Calculated properties

1. layered lithium niobite, Li-site Co, 1 in 8: TM (remark: doubtful: it includes the strain energy of another functional's geometry) energy of substitution 4.41 eV
2. YGaGe(11-20) (P3m1, No. 156), 10.3 Å film: LDA (remark: doubtful: the cell's symmetry or starting geometry may have kept it from a lower structure) average DOS within approximately ±0.2 eV of the Fermi level 0.408 states/eV per atom
3. Zr4NbC5 (R-3m, No. 166), neutral Zr vacancy (site 1 of 2), 30-atom cell: optB88-vdW average DOS within approximately ±0.4 eV of the Fermi level 0.258 states/eV per atom
4. LaIrAl2(11-20) (R3m, No. 160), 4.4 Å film: HSE06 work function Φ 2.90 eV
5. Sc2AsTe (P63/mmc), neutral As interstitial, 32-atom cell, from the pure elements: HSE06 (remark: doubtful: it includes the strain energy of another functional's geometry) energy of formation 3.67 eV
6. Na2TiTeO6 (R3, No. 146), O-site F (site 2 of 2), 1 in 18: PBEsol net spin magnetisation per cell 0.995 Bohr magnetons, maximum site-projected spin moment 0.140 Bohr magnetons
7. Al5NP3As (Imm2, No. 44): rMS-RPBEl calculated bandgap 1.36 eV
8. V2S3 (R-3c): PBEsol+DMFT highest long-lived on-site d-electron moment in the paramagnetic (PM) phase 0.807 Bohr magnetons, largest instantaneous d-shell magnetic moment 2.007 Bohr magnetons, m*/m_band 2.030